| crystal | space group | system | method | remark | result | lab value |
|---|---|---|---|---|---|---|
| Sn2Ge5Si5 | P3m1 | - | DFT-PBEsol | - | E_form 0.08 eV/atom | - |
| wurtzite HgTe | - | under biaxial strain of +1.2% in the (11-20) plane | SevenNet-l3i5 (machine-learned potential) | - | strain-induced change in total energy 1.713 meV/atom; average in-plane normal stress (+ tensile, − compressive) 0.624 GPa | - |
| C15 Co2Ta | Fd-3m | - | DFT-PBE | - | lattice parameter along the a axis 6.718 Å; mass density 13.09 g/cc; mean nearest-neighbour distance 2.512 Å | a = 6.72 Å (MgCu2 type (C15)); Co2Ta (α, MgZn2 type, P63/mmc): density = 12.73 g/cm³ (X-ray density, X-ray diffraction) |
| fluorite MgF2 | - | - | GW (G₀W₀@PBE) | - | calculated bandgap energy 9.92 eV | MgF2 (P42/mnm): optical gap = 11.8 eV (single crystal) |
| Ti3Hf2N5 | R-3m | under biaxial strain of +2% in the (0001) plane | DFT-PBE | - | N(E) within ~0.2 eV of EF 0.407 states/eV per atom; strain-induced change in total energy 11.91 meV/atom; average in-plane normal stress (+ tensile, − compressive) 9.141 GPa | - |
| CrAuSr2O4 | P4/mmm | - | PET-OMat-S (machine-learned potential) | not the ground state | B0 98 GPa | - |
| Nb2Ca4O9 | P-3m1 | - | SCAN | - | electron effective mass m* 0.86 m₀ | - |
| ZrGeSi2O8 | Cmm2 | - | SevenNet-0+D3(BJ) (machine-learned potential) | - | B0 233 GPa | - |
| tetragonal TiPbO3 | - | under biaxial strain of +1% in the (001) plane | LDA (VWN) | - | calculated lowest direct band-gap energy E_dir 2.872 eV | - |
| Mg6CdSn | P4/mmm | - | DFT-PBE | - | average volume per atom 22.4 Å3/atom | - |
| CdF2 | - | 2D slab, +1.6% uniaxial strain along the shortest lattice vector | RPBE | - | electron affinity (EA) 4.61 eV | - |
| 2H-WSSe | P63mc | - | rev-vdW-DF2 | - | average volume per atom 19.4 Å3/atom | - |
| K2TaNbO6 | P4/mmm | - | DFT (r2SCAN) | - | mass density 5.829 g/cc; lattice parameter along the a axis 3.996 Å | - |
| 2H-CrSe2 | - | under biaxial strain of +2% in the (0001) plane | r2SCAN+rVV10 | - | strain-induced change in total energy 9.693 meV/atom; average in-plane normal stress (+ tensile, − compressive) 4.011 GPa | - |
| TiTaGeSi3 | C222 | -3% biaxial strain in the (010) plane | DFT (r2SCAN) | - | largest Ti–ligand distance in the first coordination shell 3.223 Å; strain along the (010) plane normal 1.229 % | - |
| Al2In4P3Sb3 | Cm | under biaxial strain of -1.5% in the (001) plane | PET-OMat-S (machine-learned potential) | - | strain-induced change in total energy 4.274 meV/atom; average in-plane normal stress (+ tensile, − compressive) -1.576 GPa | - |